DFT results

| formula | symmetry | theory | result |
|---|---|---|---|
| Co2ZnAl | Fm-3m | r²SCAN | unscreened free-electron (Drude) plasma energy 4.49 eV; lowest volume plasmon energy E_p 18.60 eV; plasmonic FOM (−Re ε/Im ε) at 633 nm 0.29; α_s (opaque sample) 42 %; visible transmittance T_vis at a film thickness of 10 nm 33 %; ⟨ε_2^inter⟩ (800–2500 nm) 33 |
| hexagonal Al3NiCa3Si2 | P-62m | r²SCAN | λ_dip (reflectance) 480 nm; R_min at the reflectivity dip 45 % |
| tetragonal MnGeOS | P4/nmm | r²SCAN | occupation n_2p per O atom 5.2; occupied O 2p band centre relative to E_F -5.69 eV; occupation n_3p per S atom 4.5; occupied S 3p band centre relative to E_F -4.93 eV |
| orthorhombic SmCsGeS4 | P2_12_12_1 | r²SCAN+rVV10 | magnitude of the Ge quadrupole coupling constant 13.9 MHz; maximum germanium nuclear quadrupole resonance (NQR) frequency 2.22 MHz |
| cubic RhCs3H6 | Fm-3m | HSE06 | theoretical E_g (direct) 4.29 eV; theoretical band gap in the presence of spin-orbit coupling 4.16 eV; theoretical direct gap E_g,dir with spin-orbit coupling included 4.16 eV |
| tetragonal PuF5 | I4/m | r²SCAN+rVV10 | first-neighbor distance r(Pu–F) 2.00 Å |
| tetragonal MgP2 | P4_32_12 | HSE06 | theoretical energy band gap 2.15 eV |
| orthorhombic CrAg3O6 | Cmc2_1 | r²SCAN | free-carrier plasma frequency 0.83 eV; root mean square (RMS) electron velocity on the Fermi surface 1.39 ×10⁵ m/s; product of electrical resistivity ρ and carrier mean free path λ 110 ×10⁻¹⁶ Ω m²; lowest free-carrier plasma energy 0.59 eV; highest plasma frequency ω_p in any direction 1.02 eV; electrical resistivity times electron mean free path (ρ·λ) for transport along the best axis 74.9 ×10⁻¹⁶ Ω m² |